Formula & Symmetry & Case & Functional & Remark & Result \\
\hline
reaction Ta(CH3C(CH2)(CH3)N)* → Ta* + CH3C(CH2)(CH3)N* on N-terminated ε-TaN(10-11) & - & - & RPBE//rev-vdW-DF2 & - & energy barrier for the surface reaction from the adsorbed initial state 1.38 eV \\
Ta3B2 & P4/mbm & - & r2SCAN + Boltzmann transport & this method missed its lab check & phonon-limited electron mean free path at 295 K along the a axis, calculated as ρλ divided by the phonon-limited resistivity 16.3 nm; c-axis electron mean free path at 295 K, ρλ/ρ$_{ph}$ 17.5 nm; current-weighted average electronic mean free path in the a direction at 295 K 17.7 nm; λ$_e$ along c (current-weighted, T = 295 K) 18.3 nm \\
adsorbed WOCl$_4$ + adsorbed H → adsorbed WOCl$_3$ + adsorbed HCl on Si-terminated tetragonal WSi$_2$(112) & - & - & harmonic transition-state theory on optB88-vdW//rev-vdW-DF2 & the same calculation in rev-vdW-DF2 missed its lab check on barriers; the surface itself rearranges; the saddle is only one stage's, and another may be higher; a lower path, on which other bonds change too, may exist; the barrier may be far too high, as the path may not begin at the reactant's lowest pose; DFT didn't follow the whole path & 300 °C reverse rate constant per site at unit coverages, log10(k/s⁻¹) 1.5 \\
N_O defect in a-In-Ga-O (In/Ga = 1/5) & - & charge -1, as a nitride ion, with N bonded to Ga at 1.85 Å, Ga at 1.88 Å, Ga at 1.94 Å, Ga at 2.10 Å & r2SCAN & a learned potential made the glass & highest defect-mode frequency in the harmonic, fixed-host approximation 825 cm⁻¹; Bader charge of that N -1.65 e \\
β-Ga2O3 & C2/m & Ge migration by the interstitial mechanism, path: the lowest for long-range travel along one line, charge +2 & PBEsol & a rival form or path lies close; not checked against measurements & migration volume (positive if pressure raises the barrier) -2.3 Å^3; slope of migration energy vs. tensile biaxial strain in the (001) plane 49 meV/%; strain derivative of the migration barrier for uniaxial stress along [100] (tensile strain positive) -12 meV/% \\
a Si dangling bond (backed by three C) near the interface of SiO2 on the polar faces of 4H-SiC & - & 0.8 Å into the 4H-SiC from interface 1, the Si face, (0001), of 4H-SiC against SiO2, total charge 0, reaction: Si• + HF → Si-F + H & LC-ωPBE & one path at one site in one model; the released atom ends up bonded, not free; not checked against measurements & formation energy of the initial state from the neutral dangling bond and gas-phase HF -0.24 eV; relative energy of the final state (zero: separated neutral dangling bond and HF gas molecule) -2.15 eV; reaction energy from isolated reactants to isolated products -0.06 eV \\
(0001) surface of β-Si$_3$N$_4$ covered by 6.0 NH$_2$ and 6.0 NH per nm² & - & reaction N-H* + N-SiCl3* → (N)2SiCl2* + HCl (later ligand exchange; following N-H* + SiCl4 → N-SiCl3* + HCl; the grafted Si is bonded to one NH of the surface), A = 1.50 nm² per surface cell & rev-vdW-DF2//r2SCAN+rVV10 & r2SCAN+rVV10 missed its lab check on barriers & activation energy E$_a$ 1.86 eV; backward barrier from the adsorbed products 1.50 eV \\
decomposition of adsorbed Mo(NH$_3$)(CO) to adsorbed Mo(NH$_3$) and CO over the Mo/N-terminated (001) surface of β-Mo$_2$N & - & - & RPBE//rev-vdW-DF2 & - & energy barrier for the surface reaction from the adsorbed initial state 0.49 eV \\